DFT results

At the SevenNet-l3i5 (machine-learned potential) level, Mn4Ga2GeC [P-3m1] shows a minimum optical phonon frequency ω_min at the Γ point (imaginary modes negative) of 67.33 cm-1.

According to MACE-MPA-0 (machine-learned potential), Rh4CoNiAl6 [C2/m] has a minimum optical phonon frequency ω_min at the Γ point (imaginary modes negative) of 127.6 cm-1.

According to DFT (PBEsol), the Pt-Cd compound PtCd8 [#139] has a minimum optical phonon frequency ω_min at the Γ point (imaginary modes negative) of 54.60 cm-1.

At the SevenNet-l3i5 (machine-learned potential) level, lithium strontium chromium oxide (Li2SrCrO4) [#121] shows a minimum optical phonon frequency ω_min at the Γ point (imaginary modes negative) of 149.9 cm-1.

According to PET-OMat-S (machine-learned potential), Y3GeN [#221] has a minimum optical phonon frequency ω_min at the Γ point (imaginary modes negative) of 79.94 cm-1.

At the SevenNet-l3i5 (machine-learned potential) level, the Co-Pt-Pd compound Co2PtPd [#123] shows a minimum optical phonon frequency ω_min at the Γ point (imaginary modes negative) of 52.32 cm-1.

At the DFT (PBEsol) level, the Ru-Cu compound Ru2Cu7 [#71] shows a minimum optical phonon frequency ω_min at the Γ point (imaginary modes negative) of 52.24 cm-1.

At the DFT (PBEsol) level, sodium calcium aluminum selenide (NaCa2AlSe4) [#121] shows a minimum optical phonon frequency ω_min at the Γ point (imaginary modes negative) of 58.85 cm-1.

At the DFT (PBEsol) level, NaBaHfNbO6 [#216] shows a minimum optical phonon frequency ω_min at the Γ point (imaginary modes negative) of -45.74 cm-1, a one-third of the trace of the high-frequency dielectric tensor of 5.106, a mean long-wavelength refractive index of 2.260 and a n_e − n_o of 0.000.

According to rigid-ion Morse (force field), strontium calcium tin oxide (Sr2CaSn3O9) [#6] has a minimum optical phonon frequency ω_min at the Γ point (imaginary modes negative) of 49.60 cm-1.

According to PET-OMat-S (machine-learned potential), RuIr2Si2 [P-3m1] has a minimum optical phonon frequency ω_min at the Γ point (imaginary modes negative) of 112.6 cm-1.

According to MACE-MPA-0 (machine-learned potential), the In-Sc-Ni compound InSc2Ni [#123] has a minimum optical phonon frequency ω_min at the Γ point (imaginary modes negative) of 94.87 cm-1.